Calculations on Bi2GeO5 (space group Cmc21, #36) with an optimally tuned hybrid (PBE-based, with a spin-orbit correction) yield a computed difference between the minimum direct gap and the fundamental gap with the optimally tuned hybrid functional of 0.15 eV.
Calculations on ZnInAsTe (space group Pmm2) with an optimally tuned hybrid (PBE-based, with a spin-orbit correction) yield a computed difference between the minimum direct gap and the fundamental gap with the optimally tuned hybrid functional of 0.00 eV.
With an optimally tuned hybrid (PBE-based, with a spin-orbit correction), we obtain for MgBe2Te3 (space group Cc) a computed difference between the minimum direct gap and the fundamental gap with the optimally tuned hybrid functional of 0.61 eV.
With an optimally tuned hybrid (PBE-based, with a spin-orbit correction), we obtain for ordered CuGaSe1.5S0.5 (space group C2, #5) a computed difference between the minimum direct gap and the fundamental gap with the optimally tuned hybrid functional of 0.00 eV.
With an optimally tuned hybrid (PBE-based, with a spin-orbit correction), we obtain for GaLa2N3 (space group C2/c, #15) a computed difference between the minimum direct gap and the fundamental gap with the optimally tuned hybrid functional of 0.13 eV.
Calculations on ZnCuAgSiTe4 (space group I-4, #82) with an optimally tuned hybrid (PBE-based, with a spin-orbit correction) yield a computed difference between the minimum direct gap and the fundamental gap with the optimally tuned hybrid functional of 0.00 eV.
Calculations on Cu2Ba2O3 (space group C2/m, #12) with an optimally tuned hybrid (PBE-based, with a spin-orbit correction) yield a computed difference between the minimum direct gap and the fundamental gap with the optimally tuned hybrid functional of 0.07 eV.
With an optimally tuned hybrid (PBE-based, with a spin-orbit correction), we obtain for CdAg2SiSeS3 (space group Pmn21, #31) a computed difference between the minimum direct gap and the fundamental gap with the optimally tuned hybrid functional of 0.00 eV.
Calculations on CuAl3P2Se2 (space group P-4m2) with an optimally tuned hybrid (PBE-based, with a spin-orbit correction) yield a computed difference between the minimum direct gap and the fundamental gap with the optimally tuned hybrid functional of 0.00 eV.
Calculations on AgK2P (space group Cmcm, #63) with an optimally tuned hybrid (PBE-based, with a spin-orbit correction) yield a computed difference between the minimum direct gap and the fundamental gap with the optimally tuned hybrid functional of 0.12 eV.
With an optimally tuned hybrid (PBE-based, with a spin-orbit correction), we obtain for Ag2BaGeS4 (space group I-42m, #121) a computed difference between the minimum direct gap and the fundamental gap with the optimally tuned hybrid functional of 0.50 eV.
With an optimally tuned hybrid (PBE-based, with a spin-orbit correction), we obtain for Mg6HfO8 (space group Fm-3m) a computed difference between the minimum direct gap and the fundamental gap with the optimally tuned hybrid functional of 0.02 eV.